First-principles data

We ran HSE06 on r²SCAN geometries on an In atom (bonded to 6 O; 3.62 Å from the defect) at interstitial H (charge -1; as H on metal; nearest metals Zn at 1.7 Å, Ga at 1.7 Å, Ga at 3.1 Å, In at 3.4 Å and In at 3.4 Å) in amorphous InGaZnO4 (remark: such values missed their lab check, which had only other elements; a learned potential made the glass; usually not the lowest form at this charge; includes a lasting rearrangement of the glass) and found that its C_Q (e²qQ/h) of ¹¹⁵In is 209 MHz.